Simulation summary

## surface of dried amorphous SiO2, with exposed Si atoms under strain and 1.4 free OH per square nanometre, surface O atom (bonded to 2 Si, and to Hf of the adsorbate; 1.0 Å below the adsorbate-free surface's top heavy atom; one of 2 alike) beside intact adsorbed HfF4, surface coverage 0.69 nm⁻²
r2SCAN ΔSCF on r2SCAN+rVV10 geometries results
remark: its lab check passed, but had no case like this; one small patch, and a learned potential made the glass; the surface is metastable, as it has a lower form; partly dissociated, with a bond stretched by over 18%; at best metastable, as a reacted form is lower
E_B(O 1s) (adsorbate-free surface E_vac = 0, calibrated to one experimental line): 537.88 eV
ΔE_B(O 1s) relative to the substrate line: -0.29 eV
ΔBE_initial(O 1s) vs. substrate peak: 0.05 eV
final-state term of ΔE_B(O 1s) relative to the substrate peak: -0.34 eV